K3NaSe4 (Immm) | r2SCAN+rVV10 | electrons per atom (filled shells, K 3p) 6.0 | band centre from the valence band top (filled shells, K 3p) -13.83 eV | electrons per atom (filled shells, Se 4p) 4.8 | band centre from the valence band top (filled shells, Se 4p) -2.12 eV
Li3PrSb2 (P-3m1) | r²SCAN | wavelength (dip in reflectance) 520 nm | reflectance (dip in reflectance) 36 %
KPaTeO6 (P-31c) | r²SCAN | electron density of states mass 19 m_e | effective density of conduction states at 300 K 2e+21 per cm³ | distance to the next conduction band 0.00 eV | hole mass 4.6 m_e | hole density of states mass 8.0 m_e | effective density of valence states at 300 K 5.7e+20 per cm³
Rb2WBr5Cl (Fmm2) | r2SCAN+U+rVV10 | electrons per atom (filled shells, Cl 3p) 5.5 | band centre from the valence band top (filled shells, Cl 3p) -2.62 eV
Sc4PNS2 (P2/m) | r²SCAN | plasma frequency 3.75 eV | rms Fermi velocity 5.11 ×10⁵ m/s | resistivity times mean free path 18.7 ×10⁻¹⁶ Ω m² | lowest plasma frequency 3.39 eV | highest plasma frequency 4.03 eV | resistivity times mean free path along best axis 16.5 ×10⁻¹⁶ Ω m²
Mg2ZrAg (P4/mmm) | r²SCAN | elastic constant (C11) 111 GPa | elastic constant (C12) 41.1 GPa | elastic constant (C13) 55.7 GPa | elastic constant (C33) 94.3 GPa | elastic constant (C44) 60.5 GPa | elastic constant (C66) 20.9 GPa
Mn2Ni (I4_1/amd) | r²SCAN | volume 12.6 Å³/atom
ZrPdGa (P-6m2) | r²SCAN | reflectance (450 nm) 48 % | reflectance (550 nm) 50 % | reflectance (633 nm) 51 % | reflectance (650 nm) 52 %